DFT results

## tetragonal silicon carbide (space group P4₂/mnm, #136)
DFT-r2SCAN results
electron effective mass in the ab plane: 0.34 m0
conduction-band effective mass along c: 0.45 m0
experimental value: SiC (4H, P63mc): electron mass 0.42 m_e (in the basal plane, 300 K, average perpendicular to c), electron mass 0.33 m_e (along c, 298 K)

## tetragonal Ge₃La₂Ni₄Pt (space group P4̄m2, #115)
DFT-r2SCAN results
ε_1 at 633 nm: -5.4
Im(ε) at 633 nm: 18

## tetragonal AuPt₆Rh (space group P4/mmm, #123)
DFT-HSE06 results
calculated energy band gap: 0.00 eV

## Li3OsBr8 (space group C222)
r²SCAN+rVV10 shifted to the HSE06 gap results
calculated absorption onset relative to the band gap: 0.06 eV
photon energy hν at the 10 per micron onset of direct absorption: 1.28 eV
absorption coefficient at 589 nm from direct transitions: 16 per μm
theoretical maximum power conversion efficiency of a 0.5 μm thick solar cell from direct absorption: 24.6 %

## Ti3MoNi (space group Cmcm)
DFT-r2SCAN results
average volume of titanium atoms by Bader partitioning: 11.8 Å³
average volume of molybdenum atoms by Bader partitioning: 21.3 Å³
average volume of nickel atoms by Bader partitioning: 17.5 Å³

## orthorhombic lithium hydrosulfide (space group Pmc2₁, #26)
DFT-r2SCAN results
VB1–VB2 splitting: 0.35 eV

## LiMnO(PO4) (space group P-1)
r²SCAN+U results
m_e*: 2.90 m0

## tetragonal As₄Ca₂Ir₃Rh (space group P4̄m2, #115)
DFT-r2SCAN results
imaginary part of the dielectric constant due to interband transitions at 0.5 eV: 57
imaginary part of the dielectric constant due to interband transitions at 0.75 eV: 46
imaginary part of the dielectric constant due to interband transitions at 1 eV: 33
imaginary part of the dielectric constant due to interband transitions at 1.25 eV: 23
imaginary part of the dielectric constant due to interband transitions at 1.5 eV: 23
imaginary part of the dielectric constant due to interband transitions at 2 eV: 14

## Sc6MgPt5 (space group Immm)
DFT-r2SCAN results
calculated energy band gap: 0.00 eV

## V2CrCo3Ga2 (space group Pn-3m)
DFT-r2SCAN results
EFG asymmetry parameter η at the Co site: 0.00
magnitude of e²qQ/h at the Co site: 14.7 MHz
highest-frequency Co NQR line: 3.15 MHz
gallium electric field gradient (V_zz): -2.56 ×10²¹ V/m²
EFG asymmetry parameter η at the Ga site: 0.00
magnitude of e²qQ/h at the Ga site: 10.6 MHz

## tetragonal Al₃CrRu₄ (space group P4/mmm, #123)
DFT-r2SCAN results
largest spin magnetic moment in an atom-centered sphere: 1.95 μ_B

## triclinic MgMn₂O₈P₂ (space group P1, #1)
r²SCAN+U results
cell volume per atom: 12.7 Å^3/atom

## monoclinic P₂Sb (space group C2/m, #12)
r²SCAN+rVV10 results
imaginary part of the dielectric constant due to interband transitions at 0.5 eV: 31
imaginary part of the dielectric constant due to interband transitions at 0.75 eV: 36
imaginary part of the dielectric constant due to interband transitions at 1 eV: 17
imaginary part of the dielectric constant due to interband transitions at 1.25 eV: 14
imaginary part of the dielectric constant due to interband transitions at 1.5 eV: 12
imaginary part of the dielectric constant due to interband transitions at 2 eV: 12

## cubic Br₆K₂Ni (space group Fm3̄m, #225)
r²SCAN+U+rVV10 results
C_abs/V of a small sphere in water (400–700 nm): 14 μm²/μm³
C_abs/V of a small sphere in water (700–1350 nm): 23 μm²/μm³

## CuGaRhSe4 (space group P4122)
DFT-r2SCAN results
cell volume per atom: 20.2 Å^3/atom

## tetragonal Al₃Sc₅ (space group P4/mmm, #123)
DFT-r2SCAN results
d ln M/d ln V: 3.92
bulk modulus: 72.7 GPa